Computed values

DFT (PBEsol) predicts that AlCoRuTa (Pmmm) has a bulk modulus of 229 GPa. DFT (PBEsol) gives Ta2La4O11 (P-1) an enthalpy of formation of -3.4 eV/atom. evGW0@PBEsol predicts that IrKS2 (P-3m1) has a theoretical minimum direct band gap of 2.246 eV. DFT (PBEsol) predicts that Rh3HfB (Pm-3m) has a V/N of 14 Å^3/atom. PBEsol+SOC gives In3Mn2 (P4/m) (remark: not the ground state) a theoretical band gap of 0.0 eV. r2SCAN meta-GGA gives Pb4Cu2VZr (P4mm) an enthalpy of formation of 0.1 eV/atom. HSE06 hybrid DFT predicts that Pt2K4Te3Se (Cm) ((100) in-plane biaxial strain of +0.8%) has a theoretical band gap of 1.6 eV. MACE-MPA-0 (machine-learned potential) predicts that VZrHf2N4 (Pmmm) has an enthalpy of formation of -1.6 eV/atom.